Calculated properties

1. SrYO4 (No. 8): HSE06 (remark: doubtful: a missing or small moment may come from starting with too little spin, or none) lowest optical-branch frequency at the BZ center (negative for an imaginary mode) -190.7 cm^-1
2. CaPd3B (P4mm): PBEsol lowest optical-branch frequency at the BZ center (negative for an imaginary mode) 114.5 cm^-1
3. AuNCO (No. 63), constrained to the AgNCO lattice: HSE06+D3(BJ) lowest optical-branch frequency at the BZ center (negative for an imaginary mode) 49.39 cm^-1
4. Pt2Pd2Mg (No. 71): r2SCAN lowest optical-branch frequency at the BZ center (negative for an imaginary mode) 67.19 cm^-1
5. ReNb2S2Se4 (No. 156): r²SCAN+rVV10 lowest optical-branch frequency at the BZ center (negative for an imaginary mode) 23.30 cm^-1
6. Rb2GaScO4 (P2/m), on the lattice of K2GaScO4: PBEsol lowest optical-branch frequency at the BZ center (negative for an imaginary mode) 103.3 cm^-1, average electronic part of the relative permittivity 4.173, n_avg (long-wavelength limit, mean over directions) 2.043
7. VAu (Pmma): PBEsol lowest optical-branch frequency at the BZ center (negative for an imaginary mode) 81.45 cm^-1, electron-phonon mass enhancement parameter λ 0.410, electron MFP at 300 K 3.262 nm
8. L21 HfPd2Sn, under biaxial strain of +1.6% in the (001) plane, other dimensions fixed: r2SCAN lowest optical-branch frequency at the BZ center (negative for an imaginary mode) 77.55 cm^-1
9. MnNi4 (No. 71): PBEsol lowest optical-branch frequency at the BZ center (negative for an imaginary mode) 124.3 cm^-1
10. Rb3YCl6 (No. 148): PBEsol lowest optical-branch frequency at the BZ center (negative for an imaginary mode) 51.28 cm^-1, average electronic part of the relative permittivity 2.500, n_avg (long-wavelength limit, mean over directions) 1.581, double refraction (n_e − n_o) 0.011
11. cubic BaZrO3 (Pm-3m), -2% uniaxial strain along [001]: r2SCAN lowest optical-branch frequency at the BZ center (negative for an imaginary mode) 97.71 cm^-1, average electronic part of the relative permittivity 4.484, n_avg (long-wavelength limit, mean over directions) 2.118, double refraction (n_e − n_o) 0.009 [experiment: unstrained BaZrO3 (Pm-3m): electronic permittivity 4]
12. scandium aluminate (ScAlO3) (No. 11): r2SCAN lowest optical-branch frequency at the BZ center (negative for an imaginary mode) 124.2 cm^-1, average electronic part of the relative permittivity 3.320, n_avg (long-wavelength limit, mean over directions) 1.822
13. magnesium selenide (MgSe) (No. 160): PBEsol lowest optical-branch frequency at the BZ center (negative for an imaginary mode) 47.47 cm^-1, orientation-averaged phonon thermal conductivity at 300 K 14.19 W/m·K, phonon thermal conductivity perpendicular to the c-axis at 300 K 14.41 W/m·K, c-axis lattice thermal conductivity at 300 K 13.74 W/m·K, orientation-averaged phonon thermal conductivity at 300 K for isotopically pure material 15.13 W/m·K
14. coesite (silicon dioxide): r2SCAN lowest optical-branch frequency at the BZ center (negative for an imaginary mode) 79.55 cm^-1, average electronic part of the relative permittivity 2.538, n_avg (long-wavelength limit, mean over directions) 1.593 [experiment: refractive index 1.52 (moganite, at 589 nm, mean index); SiO2 (phase not stated): electronic permittivity 2.3 (square of refractive index)]
15. GaScIn2N4 (No. 8): PBEsol lowest optical-branch frequency at the BZ center (negative for an imaginary mode) 102.1 cm^-1
16. RbReCl6 (R-3), on the lattice of CsReCl6: PBEsol lowest optical-branch frequency at the BZ center (negative for an imaginary mode) 32.29 cm^-1